At the r²SCAN+U level, trigonal TiCr5La5BaO18 [P3] shows a Cr 3d PDOS per atom integrated over occupied states of 4.1, a centroid of the occupied Cr 3d PDOS (E_VBM = 0) of -2.35 eV, a Ti 3d PDOS per atom integrated over occupied states of 1.9, a centroid of the occupied Ti 3d PDOS (E_VBM = 0) of -4.14 eV, an O 2p PDOS per atom integrated over occupied states of 4.9 and a centroid of the occupied O 2p PDOS (E_VBM = 0) of -3.16 eV.